Compound & System & Functional & Remark & ²H quadrupole coupling C_Q (eQV_zz/h) [MHz] & Quadrupolar asymmetry \\
\hline
amorphous InGaZnO4 of low density (4.75 g/cm³) & H atom (neighbours Ga at 1.54 Å (which has 3 O), Zn at 2.00 Å (4 O); nearest O at 2.47 and 2.75 Å; H at 2.19 Å) at an O vacancy holding two H (charge 0; as two H on metals; the missing O was bonded to 2 In, 1 Ga and 1 Zn; nearest metals Zn at 2.0 Å, Ga at 2.4 Å, In at 2.5 Å, In at 2.5 Å and Ga at 3.3 Å) & HSE06 on r2SCAN geometries & such values missed their lab check, which had only other elements; a learned potential made the glass & 0.097 & 0.01 \\